First-principles data

pristine (010) facet of Pnma NiSi (smallest lattice constant b), surface Ni atom (bonded to H and 4 Si, and to Si of the adsorbate; 0.2 Å above the adsorbate-free surface's top heavy atom; one of 2 alike) beside intact adsorbed Si2H6, surface coverage 0.89 nm⁻² | r²SCAN ΔSCF on r²SCAN+rVV10 geometries (remark: its lab check passed, but had no case like this; the thin slab distorts; the surface is metastable, as it has a lower form; at best metastable, as a reacted form is lower) | Ni 2p3/2 BE shift from the substrate signal -0.27 eV | Ni 2p3/2 XPS shift due to initial-state effects, measured from the substrate's own peak -0.26 eV | final-state contribution to the Ni 2p3/2 core-level shift relative to the substrate peak -0.01 eV
H-covered Si(001)-2×1, with its top two layers of Ge, reaction H* + H* → H2(g) (recombinative desorption) with one atom from each of two neighbouring top atoms that aren't dimerised (GeH-H and GeH-H), 2.36 nm² surface cell | r²SCAN+rVV10 | zero-point energy correction to the activation energy -0.09 eV | change in the reaction energy on including ZPE, with the products fully separated -0.13 eV
extra Mo atom in amorphous SiO2 with one OH group per six Si, net charge +1, mean of the cells | PBEsol on r²SCAN geometries (remark: not checked against measurements; the glass is a bond-switching model; a lower path may be missing; a saddle is unconfirmed) | overall barrier to travel 10 Å from the most stable position 3.11 eV
amorphous Si3N4 surface with 4.3 NH2 nm⁻² and 4.3 NH nm⁻², reaction N-H* + Hf(NMe2)4 → N-Hf(NMe2)3* + HNMe2 (Hf(NMe2)4 = tetrakis(dimethylamido)hafnium) at a full inhibitor layer of dichlorodimethylsilane (bound by SiMe2Cl2 + H* → SiC2H6Cl* + HCl; 2.6 per nm²), less one molecule per cell,, surface cell area 1.16 nm², p = 10 Pa | transition-state theory on HSE06-D3(BJ)//r²SCAN+rVV10 (remark: not checked against measurements; its edge-sharing tetrahedra may be unusually reactive; one patch of a glass that a learned potential made; the slab has a lower form; with estimated vibrations) | lg(r_net / s⁻¹) per site, competing pathways excluded, T = 150 °C -7.4 | lg(r_net / s⁻¹) per site, competing pathways excluded, T = 250 °C -7.2 | lg(r_net / s⁻¹) per site, competing pathways excluded, T = 350 °C -7.0
low quartz (SiO2), B–H defect pair (B_Si–H_i), charge +1, spin 1/2, about C1 symmetry, nucleus: B with 4 O at 1.37 to 1.60 Å, part of the defect, 1.48 Å from the atom with the most spin | HSE06 (remark: HSE06, which gave the structure, may spread the hole too far; in a test radical the isotropic part was over 25% off the all-electron value) | isotropic ¹¹B hyperfine coupling constant -21.3 MHz | b(¹¹B) (A∥ = a + 2b) -2.60 MHz
monoclinic HfO2(-111) hydroxylated to 2.3 bridged and 2.3 terminal OH groups/nm², N atom (in C4H12NSi; bonded to 2 C and Si, and to Hf of the surface) of the adsorbed product of the step O-H* + SiMe2(NMe2)2 → O-SiMe2(NMe2)* + HNMe2, surface coverage 0.76 nm⁻² | HSE06 ΔSCF on r²SCAN+rVV10 geometries (remark: its lab check passed, but had no case like this; the product may have lower forms) | N 1s BE (vs. E_vac of the adsorbate-free surface, one-point calibration to experiment) 404.06 eV
Rh in Fm-3m, open step along [11-2] on the (111) surface, unreconstructed, one layer high | PBEsol (remark: not checked against measurements; not resolved from the numerical error) | step-step repulsion strength A (energy per length A/w² at step spacing w) 292 meV Å
single W atom on free-standing graphene with an N-doped divacancy (4 rim C atoms replaced by N), in its adsorbed configuration | r²SCAN+rVV10 | QTAIM charge of W 1.78 e | d_min(W–N) 2.00 Å
gas-phase reaction Sb(OEt)3 → Sb(OEt)2 + OEt | a collision-limit estimate on r²SCAN-D4//PBE0-D3(BJ) (remark: not checked against measurements) | maximum possible log10 k∞ at 200 °C, k∞ in s⁻¹ -13.2 | maximum possible log10 k∞ at 300 °C, k∞ in s⁻¹ -7.4 | maximum possible log10 k∞ at 400 °C, k∞ in s⁻¹ -3.3
tetragonal TiSrO3, Ti vacancy (V_Ti), charge -3, spin 1/2, about C1 symmetry, nucleus: Sr with 12 O at 2.44 to 2.97 Å, 2.44 Å from the atom with the most spin, mean of 2 alike | HSE06 (remark: this charge is never the stable one; some of the distortion may be the host's own) | ⁸⁷Sr quadrupole coupling e²Qq/h -30.2 MHz | EFG asymmetry parameter η 0.73 | atomic spin population (Voronoi partitioning) -0.004 electrons | integrated s spin density inside the atomic PAW sphere -0.002 electrons | d-orbital spin population in the atom's PAW sphere -0.004 electrons
a free-standing (100) film of 6 cation layers cut from polar orthorhombic (Pca21) ZrO2, polar axis c, at -3% biaxial strain, bare | HSE06 on r²SCAN+rVV10 geometries (remark: this method missed its lab check; the k-mesh can miss a band edge) | ionization energy from the bulk VBM averaged over both surfaces 8.72 eV
Cu2O(100) with 5.6 bridging OH/nm² (model of native copper oxide), reaction O-[C4H12NSi]* + MoCl5 → O-MoCl4* + [C4H12NSi]Cl at a full inhibitor layer of bis(dimethylamino)dimethylsilane (bound by SiMe2(NMe2)2 + H* → SiC4H12N* + C2H7N; 1.4 per nm²), 1.43 nm² supercell | HSE06-D3(BJ)//r²SCAN+rVV10 (remark: not checked against measurements) | ΔE‡ relative to the separated reactants 0.17 eV